Simulation summary

r2SCAN meta-GGA gives TbB6 (terbium hexaboride) [#221] a terbium 5d density of states at the Fermi energy per eV per terbium atom of 0.37 and a boron 2p density of states at the Fermi energy per eV per boron atom of 0.059.
r2SCAN+rVV10 gives Bi2La6PTe3 [#12] a tellurium 5p density of states at the Fermi energy per eV per tellurium atom of 0.059.
r2SCAN+U gives Ba3Mn2MoO9 [#164] a barium 5d density of states at the Fermi energy per eV per barium atom of 0.00, a manganese 3d density of states at the Fermi energy per eV per manganese atom of 0.11, a molybdenum 4d density of states at the Fermi energy per eV per molybdenum atom of 0.009 and an oxygen 2p density of states at the Fermi energy per eV per oxygen atom of 0.021.
r2SCAN+rVV10 gives Sr6Sb2ON [Fm-3m] a strontium 4d density of states at the Fermi energy per eV per strontium atom of 0.31, an antimony 5s density of states at the Fermi energy per eV per antimony atom of 0.013, an antimony 5p density of states at the Fermi energy per eV per antimony atom of 0.042, an oxygen 2p density of states at the Fermi energy per eV per oxygen atom of 0.005 and a nitrogen 2p density of states at the Fermi energy per eV per nitrogen atom of 0.006.
r2SCAN meta-GGA predicts that As4Ca3Cu2Ni2 [#164] has a calcium 3d density of states at the Fermi energy per eV per calcium atom of 0.19, a nickel 3d density of states at the Fermi energy per eV per nickel atom of 0.71, a copper 3d density of states at the Fermi energy per eV per copper atom of 0.11, an arsenic 4s density of states at the Fermi energy per eV per arsenic atom of 0.014 and an arsenic 4p density of states at the Fermi energy per eV per arsenic atom of 0.34.
r2SCAN+rVV10 gives AsLa4Se2Sn [#10] a selenium 4p density of states at the Fermi energy per eV per selenium atom of 0.048.
r2SCAN meta-GGA predicts that IrYZn11 [#12] has an yttrium 4d density of states at the Fermi energy per eV per yttrium atom of 0.93, an iridium 5d density of states at the Fermi energy per eV per iridium atom of 0.58 and a zinc 3d density of states at the Fermi energy per eV per zinc atom of 0.009.
r2SCAN+rVV10 predicts that Ba8PtRh2 [#12] has a barium 5d density of states at the Fermi energy per eV per barium atom of 0.63, a rhodium 4d density of states at the Fermi energy per eV per rhodium atom of 0.15 and a platinum 5d density of states at the Fermi energy per eV per platinum atom of 0.095.